## clean (-111)-oriented monoclinic ZrO₂ surface, Cl atom (in Cl3Si; bonded to Si, and to Zr of the surface; Cl-Si 2.26 Å, Cl-surface Zr 2.66 Å) of the adsorbed product of the step SiCl3* → SiCl2* + Cl* (earlier: Si2Cl6 dissociates at its bond to SiCl3; SiCl3 = trichlorosilyl), coverage 0.75 per nm²
r2SCAN ΔSCF on r2SCAN+rVV10 geometries results
remark: not checked against measurements; the product may have lower forms
Cl 2p3/2 BE shift (reference: Cl attached to Si in Si₂Cl₆ vapor): -2.34 eV
ΔBE_initial(Cl 2p3/2) vs. Cl bonded to Si in Si₂Cl₆(g): -0.76 eV
final-state contribution to the Cl 2p3/2 core-level shift relative to Cl bonded to Si in gas-phase Si₂Cl₆: -1.58 eV

## reaction TiCp(NH)Cl3* → TiCpCl3* + NH* on N/Ti-terminated TiN(100)
harmonic transition-state theory on r2SCAN+rVV10//rev-vdW-DF2 results
remark: the same calculation in rev-vdW-DF2 missed its lab check on barriers; an adsorbed state has a lower form, perhaps behind a barrier
log10 kb (s⁻¹ per site, unit coverages) at 300 °C: 6.5

## gallium arsenide, complex formed by a Ga-on-As antisite and a vacant As site (Ga(As)–Va(As)), in its lowest form at each charge
HSE06 results
lowest principal elastic dipole moment at charge -1 and EF = Ev (positive sign: defect expands the lattice): -8.8 eV
second-largest principal value of the elastic dipole tensor Pij at q = -1 with the Fermi level at the valence band edge (positive sign for expansion): -0.2 eV
most positive principal value of the elastic dipole tensor for charge state -1, Fermi level pinned at the VBM (positive for an expansive defect): 3.3 eV

## wurtzite-structure AlN with an overall cation-site Y fraction of 25% and the dopants placed only in every other basal plane, stress-free, Al36Y12N48 cell, uniform polarization reversal through the layered hexagonal structure
PBEsol results
½ΔP on switching, c-axis component: 115.5 μC/cm2

## SiI₂CH₃* → SiICH₃* + I* on the Si-terminated Mo₅Si₃(110) surface
optB88-vdW//rev-vdW-DF2 results
remark: the same calculation in rev-vdW-DF2 missed its lab check
ETS − EIS, with the adsorbed reactant as initial state: 0.18 eV

## cuprite (cuprous oxide), interstitial Pd (Pdᵢ)
r2SCAN results
distance between Pd and its nearest neighbor O in the 0 charge state: 2.38 Å
distance between Pd and its nearest neighbor Cu in the -1 charge state: 2.42 Å

## oxygen vacancy with an added hydrogen atom near the interface of monoclinic HfO₂(001) deposited on amorphous SiO₂, 0.7 Å into the monoclinic HfO2 from interface 1
r2SCAN results
remark: one site in one model; the defect moves or rebonds away from this site; its rebonding leaves an atom further out short of a bond; includes a wider rearrangement of the stack; not checked against measurements
binding energy (positive if bound) relative to interstitial H 4.7 Å into the monoclinic HfO2 (Fermi level at the CBM of monoclinic HfO2): 1.23 eV

## protolytic elimination of HCl from WHCl₄ + H₂ to form WH₂Cl₃ in the gas phase
transition-state theory with Eckart tunneling on CCSD(T)//ωB97X-D3(BJ) (ωB97X-V for some structures) results
remark: the same calculation in ωB97M-V missed its lab check on rates; strong spin-orbit coupling is left out; its basis overbinds saddles with such heavy atoms, so the barrier is probably too low
log10 rate constant (cm3 molecule-1 s-1, 100 °C, high-P limit): -24.5
log10 rate constant (cm3 molecule-1 s-1, 200 °C, high-P limit): -21.9
log10 rate constant (cm3 molecule-1 s-1, 300 °C, high-P limit): -20.1
log10 rate constant (cm3 molecule-1 s-1, 400 °C, high-P limit): -18.9

## reaction SiH3CH3* → CH3* + SiH3* on Si-terminated PtSi(011) (axes b < a < c) precovered with 4.4 PF3 per nm², 1.58 nm² cell
RPBE//rev-vdW-DF2 results
remark: counts from the reactant's rearranged layer; the search may have missed a lower arrangement of the layer
Ea,app (from the gas-phase reactant): 1.96 eV
ΔEa,app (covered − clean), with gas-phase reference states: 0.25 eV

## bare W(110), reaction W(CO)6 → W(CO)5* + CO* (dissociative adsorption), 1.13 nm² cell
rev-vdW-DF2//r2SCAN+rVV10 results
remark: r2SCAN+rVV10 missed its lab check on barriers; a barrierless path may exist; a higher saddle may lie on the way; a lower path may exist; the saddle covers only a later part of the step; the saddle covers only part of the step
barrier for the reverse reaction: 0.56 eV

## interstitially incorporated Ni in amorphous Ni₅₅W₄₅, relaxed from the largest voids, mean over sites
r2SCAN results
remark: a learned potential made the glass
net Bader charge on Ni in the relaxed resting position: -0.36 e
QTAIM atomic volume of Ni at the equilibrium position: 11.4 Å³
μ(Ni) at the equilibrium site: 0 μB
shortest Ni–X distance (X = any atom), relaxed geometry: 2.33 Å

## HfO₂ (amorphous, surface OH: 6.7 nm⁻²), band of the O-H stretch of OH bonded to two Hf (the higher in wavenumber of 2 such; one mode per cell) at the reacting site after the step O-HfCl3* + H2O → O-HfCl2(OH)* + HCl (earlier: HfCl4 binds at O-H and loses Cl as HCl), 1.2 nm² cell
rev-vdW-DF2 results
remark: one small patch, and a learned potential made the glass; the product may have lower forms
mean bond distance of the stretching bonds: 0.970 Å

## α-cristobalite SiO₂(101) surface with 4.9 single silanol groups per nm², band of the antisymmetric C-H stretch of CH3 bonded to In (4 modes per cell) at the reacting site after the step Hf-O-H* + InMe3 → Hf-O-InMe2* + CH4 (earlier: HfCl4 binds at O-H and loses Cl as HCl, then H2O replaces the grafted group's Cl with OH, releasing HCl (three times)), 1.6 nm² cell
rev-vdW-DF2 results
remark: the product may have lower forms
mean bond distance of the stretching bonds: 1.099 Å

## a bilayer of SnSSe (Se-Sn-S from the bottom) on HfSe2 sliding from AbC AcB to AbC BaC stacking, sites lettered from the bottom, anions in capitals, strained to a common lattice
HSE06-D3(BJ) on r2SCAN+rVV10 geometries results
remark: not checked against measurements
change in the electrostatic potential discontinuity, top-side minus bottom-side vacuum: -72.5 mV
switchable 2D sheet polarization (half the size of the change in dipole per area normal to the plane): 0.321 pC/m

## bare, unpassivated (100) MgO, Hf atom (bonded to 4 N, and to O of the surface) of intact adsorbed Hf(NEtMe)4, coverage 0.71 per nm²
PBEsol ΔSCF on r2SCAN+rVV10 geometries results
remark: not checked against measurements; less sure for a transition metal in a compound
shift in Hf 4f7/2 binding energy from that of Hf with 4 N nearest neighbours in Hf(NEtMe)4 vapour: -0.05 eV

## fluorinated ZnO(10-10) surface of wurtzite, 11.9 F per nm², surface Zn atom (bonded to F and 2 O, and to Cl of the adsorbate; 1.0 Å below the adsorbate-free surface's top heavy atom) beside reacted BCl3 (split into BCl2 (on O) and Cl (on Zn)), coverage 0.75 per nm²
r2SCAN ΔSCF on r2SCAN+rVV10 geometries results
remark: its lab check passed, but had no case like this; the surface is metastable, as it has a lower form; other products may be lower
Zn 2p3/2 binding energy shift relative to the substrate peak: 0.87 eV
Zn 2p3/2 core-level shift excluding final-state screening, relative to the same line of the substrate: 0.42 eV
Zn 2p3/2 core-level shift from the substrate line (final-state part only): 0.45 eV

## gaseous TaI, name: tantalum monoiodide
binary-encounter-Bethe (BEB) theory on G0W0 levels//ωB97X-D3(BJ) results
remark: not checked against measurements; a ground state's spin is unsure
total ionisation cross section σ_ion for 8 eV electrons: 0.340 Å²
total ionisation cross section σ_ion for 10 eV electrons: 1.48 Å²
total ionisation cross section σ_ion for 12 eV electrons: 3.42 Å²
total ionisation cross section σ_ion for 15 eV electrons: 6.09 Å²
total ionisation cross section σ_ion for 20 eV electrons: 9.09 Å²
total ionisation cross section σ_ion for 30 eV electrons: 12.1 Å²

## one S atom on isolated single-layer h-BN with a tetravacancy of one N and its three neighbours, functionalized with 6 H atoms, one on each rim atom, at its deepest site
HSE06-D3(BJ) on r2SCAN+rVV10 geometries results
calculated E_gap(Γ) for a sheet supercell of 74 atoms: 4.55 eV

## reaction Ti(N(CH3)2)2Cl2* → Ti(N(CH3)2)2Cl* + Cl* on Al-terminated Al3Ti(110) precovered with 7.1 CH3 per nm², 1.4 nm² cell
RPBE//rev-vdW-DF2 results
remark: the layer has a lower arrangement that the search missed; the layer rearranges into a higher form than its reference, and a lower one may exist; the search may have missed a lower arrangement of the layer; the layer is metastable; only an estimate, as no saddle converged; it binds differently on the clean surface
ΔEa,app (covered − clean), with gas-phase reference states: 1.74 eV

## non-crystalline In–Ga–Zn oxide with [In]:[Ga]:[Zn] = 1:4:1, O atom (bonded to 2 In, 1 Ga and 1 Zn; 3.21 Å from the defect) at interstitial H (charge -1; as H on metal; nearest metals In at 1.9 Å, Ga at 1.9 Å, Zn at 2.6 Å, Ga at 2.8 Å and Zn at 3.1 Å)
r2SCAN results
remark: such values missed their lab check; a learned potential made the glass; usually not the lowest form at this charge; includes a lasting rearrangement of the glass
oxygen-17 quadrupolar coupling C_Q: -2.43 MHz
EFG asymmetry parameter η: 0.48

## an interstitial O2 molecule in amorphous In-Ga oxide (In:Ga = 1:5)
r2SCAN results
remark: a learned potential made the glass; not checked against measurements; only 4 of 8 sites gave a value; it may sooner change its charge at most sites; a lower hop is often missed; one hop doesn't show how mobile it is; the sites that gave a value needn't be typical
standard deviation across sites next to voids of the minimum single-jump diffusion barrier of O₂ (q = 0): 0.70 eV

## bare Al(111), C atom (in C6H7; bonded to 3 C, and to Al of the surface) of reacted Pt(MeCp)Me3 (split into C3H9Pt (on Al) and C6H7 (on Al)), coverage 0.91 per nm²
r2SCAN on r2SCAN+rVV10 geometries results
remark: other products may be lower
Q_Bader of C (ground state): -0.21 e

## cubic boron nitride (F-43m), B-site Fe (Fe(B)), charge -1, spin 2, about D2d symmetry, nucleus: N with 4 B at 1.54 to 1.57 Å, 3.99 Å from the atom with the most spin, mean of 8 alike
r2SCAN on HSE06 geometries results
CQ(¹⁴N): -0.52 MHz
net spin within the atom's Voronoi cell: 0.008 electrons

## interstitially incorporated Nb in amorphous Ti₃₈B₂₅N₃₇, relaxed from the largest voids, mean over sites
RPBE on r2SCAN geometries results
remark: not checked against measurements; a learned potential made the glass; the glass settled further at some sites
formation energy in the Nb-rich limit (bulk Nb reference): -0.31 eV